HSE06 hybrid DFT run on HfZrO4 [Cmmm], Er on Zr's site finished: displacement of the Er atom from the lattice site (charge +1) = 0.09 Å